First-principles data

Within LAK on r2SCAN geometries, a Zn atom (neighbours O at 2.01, 2.01, 2.06 and 2.06 Å; H at 2.02 Å; nearest metal Ga at 2.83 Å; 1.8 Å from the defect) at an O vacancy holding one H (charge 0; as H on metal; the missing O was bonded to 2 In, 1 Ga and 1 Zn; nearest metals Ga at 1.8 Å, Zn at 1.8 Å, In at 2.3 Å, In at 3.5 Å and In at 3.6 Å) in amorphous InGaZnO<sub>4</sub> generated with a cooling rate of 270 K/ps (remark: not checked against measurements; a learned potential made the glass; the isotropic part lacks core polarization; this form is never the stable one in HSE06) is found to have an isotropic ⁶⁷Zn hyperfine coupling of 6.8 MHz, a principal ⁶⁷Zn hyperfine value (smallest in size) of 5.4 MHz, a principal ⁶⁷Zn hyperfine value (middle in size) of 6.4 MHz and a principal ⁶⁷Zn hyperfine value (largest in size) of 8.5 MHz.